Calculated properties

the gas-phase reaction TiCl3(NEt2) → TiCl3(NHEt) + C2H4 / ωB97M(2)//PBE0-D3(BJ) (remark: not checked against measurements) / single-step barrier height in enthalpy at 298 K: 288.2 kJ mol⁻¹
gas-phase protolysis Rh(Me-amd)(CO)2 + HCOOH → Rh(HCOO)(CO)2 + HMe-amd, HMe-amd: N,N'-dimethylacetamidine, Me-amd: N,N'-dimethylacetamidinate / PBE0-D3(BJ)//ωB97X-D3(BJ) (remark: the same calculation in ωB97M-V missed its lab check on activation energies; the saddle lies below the separated products) / Δ‡H at 298 K (singlet PES, referenced to separated reactants): -1.0 kJ mol⁻¹
gas-phase reaction Al(dmap)Cl2 → AlHCl2 + CH3N(CH3)CH2C(CH3)O, dmap: 1-dimethylamino-2-propoxide / r2SCAN-D4//PBE0-D3(BJ) (remark: the same calculation in ωB97M-V missed its lab check on main-group barriers; the saddle lies below the separated products) / activation enthalpy of an individual reaction step at 298 K: 231.6 kJ mol⁻¹
gas-phase reaction SiHMe(OEt)2 + HF → SiMeF(OEt)2 + H2 / ωB97M(2)//PBE0-D3(BJ) (remark: not checked against measurements; the barrier from the reactants' complex may be much higher) / ΔH‡ (298 K), one step, relative to separated reactants: 100.9 kJ mol⁻¹
homogeneous gas reaction MoO2Br2 + H2 → Mo(OH)2Br2 (addition route) / r2SCAN-D4//ωB97X-D3(BJ) (remark: not checked against measurements) / Δ‡H at 298 K (singlet PES, referenced to separated reactants): 197.3 kJ mol⁻¹
reaction of MoCl4 with SiH4 to form Mo(SiH3)Cl3 and HCl in the gas phase / ωB97M-V//ωB97X-D3(BJ) (remark: not checked against measurements) / activation enthalpy at 298 K relative to the separated reactants on the triplet surface: 136.6 kJ mol⁻¹
gas-phase protolysis Rh(acac)(cod) + N2H4 → Rh(NH2NH)(cod) + Hacac, Hacac: acetylacetone (enol), acac: acetylacetonate, cod: 1,5-cyclooctadiene / PW6B95-D3(BJ)//ωB97X-D3(BJ) (remark: the same calculation in ωB97M-V missed its lab check on activation energies; the saddle lies below the separated products) / Δ‡H at 298 K (singlet PES, referenced to separated reactants): 66.0 kJ mol⁻¹
gas-phase reaction HCOOH → CO2 + H2 / CCSD(T)//PBE0-D3(BJ) (remark: the same calculation in ωB97M-V missed its lab check on main-group barriers) / activation enthalpy of an individual reaction step at 298 K: 290.8 kJ mol⁻¹